DFT results

Ca3YZr2As6 (C2/m)
functional: r²SCAN
interband imaginary permittivity ε″ at 3 eV: 6.0
interband imaginary permittivity ε″ at 5 eV: 9.2

Y$_2$ZnGa (Fm$\bar{3}$m)
functional: r²SCAN
interband imaginary permittivity ε″ at 0.5 eV: 7.6
interband imaginary permittivity ε″ at 0.75 eV: 16
interband imaginary permittivity ε″ at 1 eV: 12
interband imaginary permittivity ε″ at 1.25 eV: 25
interband imaginary permittivity ε″ at 1.5 eV: 32
interband imaginary permittivity ε″ at 2 eV: 25

BaPt$_2$Cu (R3m)
functional: r²SCAN
interband imaginary permittivity ε″ at 3 eV: 7.3
interband imaginary permittivity ε″ at 5 eV: 5.7

Hf6SnSb2 (P-62m)
functional: r²SCAN
interband imaginary permittivity ε″ at 0.5 eV: 43
interband imaginary permittivity ε″ at 0.75 eV: 39
interband imaginary permittivity ε″ at 1 eV: 32
interband imaginary permittivity ε″ at 1.25 eV: 26
interband imaginary permittivity ε″ at 1.5 eV: 39
interband imaginary permittivity ε″ at 2 eV: 26

PdPtGa2 (P21)
functional: r²SCAN
interband imaginary permittivity ε″ at 0.5 eV: 19
interband imaginary permittivity ε″ at 0.75 eV: 31
interband imaginary permittivity ε″ at 1 eV: 33
interband imaginary permittivity ε″ at 1.25 eV: 30
interband imaginary permittivity ε″ at 1.5 eV: 24
interband imaginary permittivity ε″ at 2 eV: 23

Zr$_4$CoAl (I422)
functional: r²SCAN
interband imaginary permittivity ε″ at 0.5 eV: 131
interband imaginary permittivity ε″ at 0.75 eV: 77
interband imaginary permittivity ε″ at 1 eV: 48
interband imaginary permittivity ε″ at 1.25 eV: 34
interband imaginary permittivity ε″ at 1.5 eV: 26
interband imaginary permittivity ε″ at 2 eV: 19

Mg$_2$Au$_5$Ga (Pbam)
functional: r²SCAN
interband imaginary permittivity ε″ at 3 eV: 5.8
interband imaginary permittivity ε″ at 5 eV: 3.7

V12Pt3Si (Pmmm)
functional: r²SCAN
interband imaginary permittivity ε″ at 0.5 eV: 104
interband imaginary permittivity ε″ at 0.75 eV: 76
interband imaginary permittivity ε″ at 1 eV: 66
interband imaginary permittivity ε″ at 1.25 eV: 55
interband imaginary permittivity ε″ at 1.5 eV: 48
interband imaginary permittivity ε″ at 2 eV: 41

AuGaSn (F-43m)
functional: r²SCAN
interband imaginary permittivity ε″ at 3 eV: 10
interband imaginary permittivity ε″ at 5 eV: 4.7

La$_2$MgIr$_3$Al$_4$ (P$\bar{4}$m2)
functional: r²SCAN
interband imaginary permittivity ε″ at 3 eV: 13
interband imaginary permittivity ε″ at 5 eV: 7.4

Sr4PtAg (P4/mmm)
functional: r²SCAN
interband imaginary permittivity ε″ at 3 eV: 1.4
interband imaginary permittivity ε″ at 5 eV: 4.9

AcTl$_3$ (Pm$\bar{3}$m)
functional: r²SCAN
interband imaginary permittivity ε″ at 0.5 eV: 137
interband imaginary permittivity ε″ at 0.75 eV: 62
interband imaginary permittivity ε″ at 1 eV: 44
interband imaginary permittivity ε″ at 1.25 eV: 26
interband imaginary permittivity ε″ at 1.5 eV: 23
interband imaginary permittivity ε″ at 2 eV: 15

HfZrZnAl (I$\bar{4}$m2)
functional: r²SCAN
interband imaginary permittivity ε″ at 3 eV: 14
interband imaginary permittivity ε″ at 5 eV: 9.2

Hf4Ru3Rh (I4/mmm)
functional: r²SCAN
interband imaginary permittivity ε″ at 3 eV: 14
interband imaginary permittivity ε″ at 5 eV: 13

Ti$_4$Fe$_3$Ni (Pmmm)
functional: r²SCAN
interband imaginary permittivity ε″ at 0.5 eV: 33
interband imaginary permittivity ε″ at 0.75 eV: 31
interband imaginary permittivity ε″ at 1 eV: 29
interband imaginary permittivity ε″ at 1.25 eV: 26
interband imaginary permittivity ε″ at 1.5 eV: 25
interband imaginary permittivity ε″ at 2 eV: 22

Nb$_5$RuIr$_4$ (P4/mmm)
functional: r²SCAN
interband imaginary permittivity ε″ at 3 eV: 27
interband imaginary permittivity ε″ at 5 eV: 14

Ho$_5$In$_3$ (I4/mcm)
functional: r²SCAN
interband imaginary permittivity ε″ at 0.5 eV: 39
interband imaginary permittivity ε″ at 0.75 eV: 39
interband imaginary permittivity ε″ at 1 eV: 40
interband imaginary permittivity ε″ at 1.25 eV: 33
interband imaginary permittivity ε″ at 1.5 eV: 22
interband imaginary permittivity ε″ at 2 eV: 15

Cs$_2$Mg$_5$Sn$_3$ (I4/mmm)
functional: r²SCAN
interband imaginary permittivity ε″ at 0.5 eV: 3.9
interband imaginary permittivity ε″ at 0.75 eV: 3.8
interband imaginary permittivity ε″ at 1 eV: 6.6
interband imaginary permittivity ε″ at 1.25 eV: 7.9
interband imaginary permittivity ε″ at 1.5 eV: 9.3
interband imaginary permittivity ε″ at 2 eV: 23

Sr$_3$Rh$_7$Ga$_2$ (R$\bar{3}$m)
functional: r²SCAN
interband imaginary permittivity ε″ at 3 eV: 9.2
interband imaginary permittivity ε″ at 5 eV: 5.8

Sc$_4$TiCu$_5$ (P4/mmm)
functional: r²SCAN
interband imaginary permittivity ε″ at 0.5 eV: 102
interband imaginary permittivity ε″ at 0.75 eV: 35
interband imaginary permittivity ε″ at 1 eV: 15
interband imaginary permittivity ε″ at 1.25 eV: 9.0
interband imaginary permittivity ε″ at 1.5 eV: 8.0
interband imaginary permittivity ε″ at 2 eV: 8.0

rutile NbO$_2$ (P4$_2$/mnm)
functional: r²SCAN
interband imaginary permittivity ε″ at 3 eV: 0.12
interband imaginary permittivity ε″ at 5 eV: 5.7

LaHg$_3$ (P6$_3$/mmc)
functional: r²SCAN
interband imaginary permittivity ε″ at 0.5 eV: 90
interband imaginary permittivity ε″ at 0.75 eV: 55
interband imaginary permittivity ε″ at 1 eV: 36
interband imaginary permittivity ε″ at 1.25 eV: 28
interband imaginary permittivity ε″ at 1.5 eV: 17
interband imaginary permittivity ε″ at 2 eV: 11

Tb2Ru3Ge5 (Ibam)
functional: r²SCAN
interband imaginary permittivity ε″ at 0.5 eV: 29
interband imaginary permittivity ε″ at 0.75 eV: 33
interband imaginary permittivity ε″ at 1 eV: 26
interband imaginary permittivity ε″ at 1.25 eV: 19
interband imaginary permittivity ε″ at 1.5 eV: 19
interband imaginary permittivity ε″ at 2 eV: 15

RbI$_2$Br$_4$ (Fddd)
functional: r2SCAN+rVV10
interband imaginary permittivity ε″ at 3 eV: 0.74
interband imaginary permittivity ε″ at 5 eV: 1.2